With r2SCAN+rVV10, we obtain for monoclinic Cs6Au3ICl2 (C2/m) a mean atoms-in-molecules (AIM) charge on Cs of 0.81 e, a mean atoms-in-molecules (AIM) charge on Au of -0.78 e, a mean atoms-in-molecules (AIM) charge on I of -0.79 e and a mean atoms-in-molecules (AIM) charge on Cl of -0.86 e. With r²SCAN, we obtain for orthorhombic Hf5Zr5Ga6 (Amm2) a net magnetic moment μ of 0.09 Bohr magnetons per atom. With r2SCAN+rVV10, we obtain for orthorhombic HgZnTe2 (Pmn21) a shear modulus of 17.6 GPa, a Young's modulus (Y) of 46.9 GPa, a Poisson's ratio (μ) of 0.33, a ρ_calc of 6.93 g/cc, a bulk modulus B of 46.6 GPa and a universal anisotropy index A^U of 0.33. With r2SCAN+U, we obtain for monoclinic Na2TlMnF8 (C2/m) a me* (DOS) of 2.5 mₑ, a conduction-band effective DOS at 300 K of 9.7e+19 per cm³, an energy separation to the next conduction band of the same spin of 0.57 eV, an energy of the opposite-spin conduction band minimum above the CBM of 0.28 eV, a hole effective mass of 8.0 mₑ and a valence-band density-of-states effective mass of 13 mₑ.